charge-compensated Gd/Ge co-doped polar orthorhombic Hf0.5Zr0.5O2 (Pca2_1) with Gd on 6.25% and Ge on 3.12% of cation sites and vacancies on 1.56% of O sites, fully relaxed, one Zr15Hf14Gd2GeO63 SQS, lowest unconstrained polarization switching pathway found for 32 f.u. / r²SCAN+rVV10 (remark: not checked against measurements) / switching barrier Eb: 29.8 meV per formula unit
wurtzite AlN co-doped with Be (4.17% of cation sites) and Hf (4.17% of cation sites), stress-free, one Al44Be2Hf2N48 SQS, homogeneous ferroelectric reversal along the path through the layered-hexagonal nonpolar reference / DFT (r2SCAN) (remark: not checked against measurements) / switching barrier Eb: 211.2 meV per formula unit / energy offset of the reversed-polarization state from the starting state, without dopant migration: -0.3 meV per formula unit / switched charge density along c divided by two (Ps): 132.3 μC/cm²